Simulation summary

perovskite-type SrTiO₃ incorporating 1 Ga on the Ti sublattice and 1 H in the interstices per 4 formula units (min-energy config. found, stress = 0, SG Pm, axes a_pc ≤ b_pc ≤ c_pc) was studied in r²SCAN+rVV10 (remark: not checked against measurements; the cell is polar, so this may be a frozen ferroelectric's response; omits the quantum motion that keeps real SrTiO3 non-polar; includes local shifts around the defects), where its formal-charge ionic polarization equals 12.1 μC/cm2.

The zinc vacancy next to an aluminum-on-zinc substitution in zincite (ZnO) (charge state -1) was studied in r2SCAN, where its Bader charge on a single O atom at 3.3 Å from the defect centre equals -1.43 e, its Bader charge on a single Zn atom at 3.5 Å from the defect centre equals 1.27 e, its Bader charge on a single Zn atom at 3.6 Å from the defect centre equals 1.28 e, its Bader charge on a single O atom at 3.6 Å from the defect centre equals -1.24 e, its average Bader charge of 3 Zn atoms 4.2 Å from the defect center equals 1.27 e and its average Bader charge of 2 Zn atoms 4.3 Å from the defect center equals 1.27 e.

Within r2SCAN, an O atom (bonded to 2 In and 2 Zn; 2.71 Å from the defect) at an O vacancy (charge 0; the missing O was bonded to 2 In and 2 Zn; nearest metals Zn at 1.6 Å, In at 2.0 Å, Zn at 2.2 Å, In at 2.6 Å and Zn at 2.7 Å) in a-InZnO (In:Zn = 1:3) (remark: such values missed their lab check; a learned potential made the glass; it may ionize in a larger cell) is found to have a nuclear quadrupole coupling constant C_Q of ¹⁷O of 3.08 MHz and a quadrupolar asymmetry parameter η_Q of 0.21.

Within r²SCAN-D4//ωB97X-D3(BJ), the gas-phase dissociative electron attachment e⁻ + InCl2(OMe) → InCl2⁻ + OCH3 (remark: not checked against measurements) is found to have a thermochemical onset at 0 K of -0.57 eV.

Within optB88-vdW//rev-vdW-DF2, the reaction SiClF2* → SiF2* + Cl* on Si-terminated Mo3Si(110) (remark: the same calculation in rev-vdW-DF2 missed its lab check) is found to have an activation energy from the adsorbed reactant of 0.46 eV.

Within r²SCAN+rVV10 with HSE06 band edges + a hydrogenic model with r²SCAN's band mass, interstitial copper in α-GeTe (under the most favourable growth conditions for the dopant, Δμ_Cu = -0.2 eV relative to the elemental phase) (remark: a lower state may be missing; not checked against measurements) is found to have an E_f(q = 0, E_F = E_VBM) of 1.66 eV.

Within r²SCAN + T-matrix and Boltzmann transport, a hafnium-on-carbon substitution in 4H-SiC [P6₃mc, No. 186] (4H crystal, +2 charged defects at 1E20 cm^-3, Hf relaxes away from the C h-site, interstitial-like with an adjacent vacancy, no scattering by free electrons or holes, direction-averaged) (remark: this method missed its lab check on dopants that give free carriers; the defect's scattering is probably a little low) is found to have a lattice thermal conductivity κ_L at 300 K for a boundary mean free path of 20 nm of 19.0 W/(m·K), a lattice thermal conductivity κ_L at 300 K for a boundary mean free path of 100 nm of 31.6 W/(m·K) and a lattice thermal conductivity κ_L at 300 K for a boundary mean free path of 1000 nm of 44.2 W/(m·K).

interstitial H in non-crystalline In-Ga oxide of metal ratio In:Ga = 1:2 (structure 4, 180 atoms per cell) was studied in DD-PBE0 + transition-state theory with r²SCAN prefactors (remark: a learned potential made the glass; the activation energy is too high, to judge by measurements), where its E_a from an Arrhenius fit of the defect diffusivity over 100–400 °C, charge state +1 equals 1.53 eV and its lg(D_0 / cm² s⁻¹), charge state +1, Arrhenius fit over 100–400 °C equals -1.8.